First-principles data

[HISS] MgSc2GeO6 [R3], on the lattice of MgSc2SnO6: theoretical smallest direct gap = 6.530 eV
[rVV10] LaHBrI [P63mc]: theoretical smallest direct gap = 3.108 eV
[RS-DDH] CN [Pnnm], ε_biax = +1.6% in the (010) plane: theoretical smallest direct gap = 5.872 eV
[hybrid DFT (HSE06)] RbKP2F8 [C2]: theoretical smallest direct gap = 6.243 eV
[DFT (PBEsol)] Ca2CdO3 [Immm]: theoretical smallest direct gap = 2.637 eV
[DD-r²SCANH] CaIn2TiO6 [R3]: theoretical smallest direct gap = 5.231 eV
[hybrid DFT (HSE06)] SrTe2 [C2/c]: theoretical smallest direct gap = 0.866 eV
[HISS] KHCl2 [I4/mcm]: theoretical smallest direct gap = 7.520 eV
[hybrid DFT (HSE06)] ordered AlTlTe0.5Se1.5 [P3m1] (remark: doubtful): theoretical smallest direct gap = 1.538 eV
[HSE06+D3(BJ)] As4Se3Te3 [Cm], -3% biaxial strain in the (100) plane: theoretical smallest direct gap = 0.871 eV
[hybrid DFT (HSE06)] CaS [P63/mmc], +0.5% uniaxial strain along [11-20]: theoretical smallest direct gap = 3.947 eV; vs expt.: unstrained CaS (NaCl type, Fm-3m): smallest direct gap 5.34 eV (single crystal, 2 K, direct gap at X point)
[DFT (PBEsol)] Ba2SrNb2O8 [R-3m], with the lattice vectors of Ba2SrV2O8: theoretical smallest direct gap = 4.717 eV
[evGW@r²SCAN] ordered Cd0.2Zn0.8S0.2Se0.8 [I-4m2]: theoretical smallest direct gap = 2.644 eV
[DFT (PBEsol)] ordered In0.5Ga0.25Al0.25Sb0.5P0.5 [P1]: theoretical smallest direct gap = 0.596 eV
[hybrid DFT (HSE06)] Pb7S2Se3Te2 [R3m]: theoretical smallest direct gap = 1.619 eV, orientationally averaged effective hole mass (harmonic average) = 0.911 mₑ
[DFT-LDA] ordered AlAs0.25Sb0.75 [P3m1]: theoretical smallest direct gap = 0.284 eV
[hybrid DFT (HSE06)] Ti3GeO8 [Pmmm], with the lattice vectors of Sn3GeO8: theoretical smallest direct gap = 2.414 eV
[HISS+SOC] HfPt3S8 [P-3m1], ε_biax = -3% in the (0001) plane: theoretical smallest direct gap = 2.391 eV
[GW (G0W0@r²SCAN)] Ba3Mg2Cu2Bi4 [P-3m1]: theoretical smallest direct gap = 0.297 eV
[GW (G0W0@HSE06)] ordered In0.5Al0.5N [R3m]: theoretical smallest direct gap = 2.281 eV; vs expt.: In0.5Al0.5N (alloy, wurtzite, P63mc): optical gap 2.56 eV (film, sputtered on sapphire, degenerate n-type 10^20-10^21 cm-3, Burstein-Moss shifted)
[DFT (PBEsol)] LiAgGa2S4 [I-42m], (001) biaxial strain, ε∥ = +2.4%, ε⊥ = 0: theoretical smallest direct gap = 1.249 eV
[hybrid DFT (HSE06)] B3AlN2As2 [Cm]: theoretical smallest direct gap = 0.379 eV, orientationally averaged effective hole mass (harmonic average) = 0.329 mₑ
[hybrid DFT (HSE06)] FrNa3I4 [Cmmm]: theoretical smallest direct gap = 4.097 eV
[HISS] ordered PbSe0.8Te0.2 [R-3m], under 6 GPa pressure: theoretical smallest direct gap = 0.584 eV
[DFT (PBEsol)] Cs2MgGeCl6 [Fm-3m], with the lattice vectors of Cs2CdGeCl6: theoretical smallest direct gap = 3.325 eV
[rVV10] ordered ZrS1.5Se0.5 [P-3m1]: theoretical smallest direct gap = 0.720 eV
[HSE06+D3(BJ)] carbon diselenide (CSe2) [C2/c]: theoretical smallest direct gap = 2.543 eV
[hybrid DFT (HSE06)] RbCdGaBr6 [P312], with the lattice vectors of RbCdInBr6: theoretical smallest direct gap = 3.588 eV
[TASK] Ca2PtO4 [Pbam]: theoretical smallest direct gap = 1.929 eV
[hybrid DFT (HSE06)] zinc-blende Si0.5Ge0.5 [F-43m], (111) biaxial strain, ε∥ = +3.6%, ε⊥ = 0: theoretical smallest direct gap = 1.588 eV, energy relative to the unstrained structure = 35.52 meV atom⁻¹, mean biaxial stress (tension positive) = 6.773 GPa
[DFT-LDA] Pb4CdSTe4 [R-3m], +3% uniaxial deformation along [1-100], cell otherwise fixed: theoretical smallest direct gap = 0.509 eV
[Hartree-Fock] AgVF6 [C2/m], +2% uniaxial strain parallel to [010]: theoretical smallest direct gap = 10.63 eV